Simulation summary

Formula; Space group; System; Theory; Remark; Result
Ca2SCl2; R-3m; -; r2SCAN+D3(BJ); -; "modulus of rigidity (Hill average) 14.69 GPa; polycrystalline Young's modulus (Hill) 36.91 GPa; C11 72.04 GPa; C12 17.97 GPa; C13 11.49 GPa; C33 27.76 GPa"
Ni3Te2Se4; C2/m; (110) surface, 3.6 Å film; SOGGA; doubtful: the average over energy may be far from the value at the Fermi level itself, and can even change the other way; N(E) within ~0.2 eV of EF 0.579 states/eV per atom
MoCr2; P63/mmc; (10-10) surface, 12.4 Å film; r²SCAN; -; work function φ 4.47 eV
TaNi9Sb2; P4/mmm; Ti substituting for Ta, 1 in 4; r²SCAN; -; substitutional energy -0.62 eV